DFT results

Formula  Case  Functional  Remark  Result
Cu_6 on fully CH<sub>3</sub>-terminated Si(111) (one CH<sub>3</sub> on each top Si atom)  non-reacted adsorption configuration  HSE06+D3(BJ)//r²SCAN+rVV10  the same calculation in r2SCAN+rVV10 missed its lab check  energy of the heaped or upright form less the flat-lying form -0.02 eV
α-cristobalite SiO2(101) with 4.9 single silanols per nm²  band of the skeletal bend at CH bonded to two C (the lower in wavenumber of 2 such; one mode per cell) at the reacting site after the step O-H* + SiPh(OMe)3 → O-SiPh(OMe)2* + MeOH, 1.6 nm² cell  r²SCAN+rVV10  not checked against measurements; the product may have lower forms  out-of-plane IR intensity per cell 0.8 km/mol
H interstitial near where pseudomorphic Al<sub>0.25</sub>Ga<sub>0.75</sub>N meets the (0001) face of GaN  interface 1: Ga-face GaN(0001)/Al<sub>0.25</sub>Ga<sub>0.75</sub>N, 2.7 Å into GaN, coordination: 1 N (q = +1), 3 Ga (q = -1)  r2SCAN meta-GGA  one site in one model; its depth differs with its charge; the same calculation in HSE06 missed its lab check  effective correlation energy U_eff at charge state 0 -1.54 eV
coherent, periodic (111) multilayer of perovskite-phase SrTiO<sub>3</sub> and SrHfO<sub>3</sub>  alternating layers 2 and 2 cation planes thick, mechanically free  DFT (PBEsol)  not checked against measurements  excess energy over a mechanical mixture of 0.5 perovskite SrTiO<sub>3</sub> and 0.5 perovskite SrHfO<sub>3</sub> 78.8 meV per formula unit